According to r²SCAN, NiO2Pd in R-3m has a volume of 10.6 Å³ per atom. At the PET-OMat-S (machine-learned potential) level, AsIn2N in P4/mmm (under an applied pressure of 6 GPa) shows a volume of 17.7 Å³ per atom. At the r²SCAN level, Fe3S4Ti2 in Cm (remark: doubtful) shows a volume of 15.7 Å³ per atom. According to rVV10, TiSTe in P63mc has a volume of 24.0 Å³ per atom.